Task: estimate the HSE06 ΔSCF on r²SCAN+rVV10 geometries result for an O atom (in C2H3O2; bonded to C, and to Zn of the surface; one of 2 alike) of reacted acetic acid (split into C2H3O2 (on Zn) and H (on F)) on fluorinated wurtzite ZnO(0001), with 5.6 bridging F per nm² (adsorbate coverage of 0.92 per nm²) (remark: its lab check passed, but had no case like this; the slab has an unscreened polarization field; the slab's own field lowers the top's lines by roughly 0.2 eV against the substrate's; other products may be lower).
Answer: O 1s BE (vs. E_vac of the adsorbate-free surface, one-point calibration to experiment) 537.17 eV and O 1s binding energy shift relative to the substrate peak 1.32 eV